Computed values

## monoclinic Au5Ag2 [C2/c, no. 15], (001) surface, 7.5 Å film
rev-vdW-DF2 results
work function: 5.05 eV

## tetragonal In4SnTe5 [I4/mmm, no. 139], (100) surface, 6.6 Å film
DFT (r2SCAN) results
work function: 4.61 eV

## tetragonal Ti2Ge [P4/nmm, no. 129], (101) surface, 9.7 Å film
optB88-vdW results
work function: 3.17 eV

## Ca2Ag [I4/mmm], (100) surface, 3.7 Å film
r²SCAN+SOC results
work function: 3.27 eV